Computed values

delafossite CuInO2 in R-3m by r2SCAN meta-GGA → fixed-lattice el-ph contribution to dE_g/dT at 300 K -0.38 meV/K, band gap ZPR at fixed lattice parameters -199 meV, electron-phonon renormalization of the band gap at 300 K (fixed lattice) -273 meV
MgCdSe2 in #156 by r2SCAN meta-GGA → fixed-lattice el-ph contribution to dE_g/dT at 300 K -0.58 meV/K, band gap ZPR at fixed lattice parameters -85 meV, electron-phonon renormalization of the band gap at 300 K (fixed lattice) -220 meV
calcite-type aluminium orthoborate in #167 by r2SCAN meta-GGA → fixed-lattice el-ph contribution to dE_g/dT at 300 K -0.43 meV/K, band gap ZPR at fixed lattice parameters -754 meV, electron-phonon renormalization of the band gap at 300 K (fixed lattice) -802 meV
LiNbO3-type zinc tin trioxide in #161 by r2SCAN meta-GGA → temperature coefficient of the band gap at 300 K -0.81 meV/K, zero-point renormalisation (ZPR) of E_g -437 meV, vibrational correction to the energy gap at 300 K including zero-point motion -574 meV, band gap shift ΔE_g at 300 K relative to 0 K -137 meV, isotropic average of the electronic dielectric tensor 4.30
wurtzite magnesium selenide by r2SCAN meta-GGA → lattice dilation term of the bandgap temperature coefficient at 300 K -0.16 meV/K, lattice expansion contribution to the zero-point renormalization of the band gap -35 meV, thermal expansion contribution to the band gap renormalization at 300 K (including zero-point expansion) -62 meV
tarbuttite (zinc hydroxide phosphate) by r2SCAN meta-GGA → fixed-lattice el-ph contribution to dE_g/dT at 300 K -0.83 meV/K, band gap ZPR at fixed lattice parameters -557 meV, electron-phonon renormalization of the band gap at 300 K (fixed lattice) -703 meV
alpha-PbO2-type magnesium difluoride by r2SCAN meta-GGA → fixed-lattice el-ph contribution to dE_g/dT at 300 K -1.41 meV/K, band gap ZPR at fixed lattice parameters -969 meV, electron-phonon renormalization of the band gap at 300 K (fixed lattice) -1179 meV
ZnSnAsP in #24 by r2SCAN meta-GGA → temperature coefficient of the band gap at 300 K -0.32 meV/K, zero-point renormalisation (ZPR) of E_g -54 meV, vibrational correction to the energy gap at 300 K including zero-point motion -118 meV, band gap shift ΔE_g at 300 K relative to 0 K -64 meV, isotropic average of the electronic dielectric tensor 11.90
SrAl2Se4 in #66 by r2SCAN meta-GGA → temperature coefficient of the band gap at 300 K -0.64 meV/K, zero-point renormalisation (ZPR) of E_g -140 meV, vibrational correction to the energy gap at 300 K including zero-point motion -272 meV, band gap shift ΔE_g at 300 K relative to 0 K -132 meV, isotropic average of the electronic dielectric tensor 5.00
Y6MoO12 in #148 by r2SCAN meta-GGA → lattice dilation term of the bandgap temperature coefficient at 300 K 0.04 meV/K, lattice expansion contribution to the zero-point renormalization of the band gap 12 meV, thermal expansion contribution to the band gap renormalization at 300 K (including zero-point expansion) 20 meV
MgZnTeSe in #160 by r2SCAN meta-GGA → fixed-lattice el-ph contribution to dE_g/dT at 300 K -0.56 meV/K, band gap ZPR at fixed lattice parameters -78 meV, electron-phonon renormalization of the band gap at 300 K (fixed lattice) -208 meV
CaSc2O4 in Pnma by r2SCAN meta-GGA → temperature coefficient of the band gap at 300 K -0.32 meV/K, zero-point renormalisation (ZPR) of E_g -470 meV, vibrational correction to the energy gap at 300 K including zero-point motion -506 meV, band gap shift ΔE_g at 300 K relative to 0 K -36 meV, isotropic average of the electronic dielectric tensor 4.20
delafossite AgAlO2 in R-3m by r2SCAN meta-GGA → fixed-lattice el-ph contribution to dE_g/dT at 300 K -0.29 meV/K, band gap ZPR at fixed lattice parameters -235 meV, electron-phonon renormalization of the band gap at 300 K (fixed lattice) -282 meV
InGaO3 II by r2SCAN meta-GGA → lattice dilation term of the bandgap temperature coefficient at 300 K -0.14 meV/K, lattice expansion contribution to the zero-point renormalization of the band gap -59 meV, thermal expansion contribution to the band gap renormalization at 300 K (including zero-point expansion) -78 meV
Li2TaNbO6 in #146 by r2SCAN meta-GGA → lattice dilation term of the bandgap temperature coefficient at 300 K -0.09 meV/K, lattice expansion contribution to the zero-point renormalization of the band gap -25 meV, thermal expansion contribution to the band gap renormalization at 300 K (including zero-point expansion) -39 meV
AgCd2InS4 in #121 by r2SCAN meta-GGA → lattice dilation term of the bandgap temperature coefficient at 300 K -0.03 meV/K, lattice expansion contribution to the zero-point renormalization of the band gap -9 meV, thermal expansion contribution to the band gap renormalization at 300 K (including zero-point expansion) -12 meV